DFT results

[r2SCAN ΔSCF on r2SCAN+rVV10 geometries] pristine GaN(10-10), surface Ga atom (bonded to 3 N, and to Cl of the adsorbate; 0.1 Å above the adsorbate-free surface's top heavy atom) beside reacted BCl3 (split into BCl2 (on N) and Cl (on Ga)), coverage 1.01 per nm² (remark: its lab check passed, but had no case like this; its calibration, in a metal, may not carry over; other products may be lower): core-level Ga 2p3/2 binding energy (from the vacuum level of the adsorbate-free surface, calibrated to one measured line) = 1121.55 eV